1. Y₁₂Fe₆Ge [Im-3, #204]: r²SCAN Ge 4p orbital occupancy per atom 3.3, occupied Ge 4p band centre relative to EF -2.11 eV
2. PdCuSb₄ [P2₁/c, #14]: r²SCAN Sb 5p orbital occupancy per atom 3.3, occupied Sb 5p band centre relative to EF -3.13 eV
3. HfAg₅ [C2/m, #12]: r²SCAN Hf 5d orbital occupancy per atom 3.1, occupied Hf 5d band centre relative to EF -2.44 eV, Ag 4d orbital occupancy per atom 9.8, occupied Ag 4d band centre relative to EF -5.07 eV
4. SrBiFeO₄ [P2₁/m, #11]: r²SCAN+U O 2p orbital occupancy per atom 5.1, VBM-referenced center of mass of the occupied O 2p partial DOS -2.12 eV
5. CaPuO₂I [P2₁/m, #11]: r²SCAN+U I 5p orbital occupancy per atom 5.4, VBM-referenced center of mass of the occupied I 5p partial DOS -3.61 eV
6. C₁₃H₁₄N₄OS [P2₁, #4]: r²SCAN+rVV10 N 2p orbital occupancy per atom 3.3, VBM-referenced center of mass of the occupied N 2p partial DOS -4.13 eV, S 3p orbital occupancy per atom 3.7, VBM-referenced center of mass of the occupied S 3p partial DOS -3.49 eV
7. CoNiP [F-43m, #216]: r²SCAN Co 3d orbital occupancy per atom 7.9, occupied Co 3d band centre relative to EF -2.29 eV, Ni 3d orbital occupancy per atom 8.8, occupied Ni 3d band centre relative to EF -2.80 eV, P 3p orbital occupancy per atom 3.8, occupied P 3p band centre relative to EF -5.89 eV
8. C₁₁H₁₈CdO₁₀ [P-1, #2]: r²SCAN+rVV10 O 2p orbital occupancy per atom 4.8, VBM-referenced center of mass of the occupied O 2p partial DOS -4.43 eV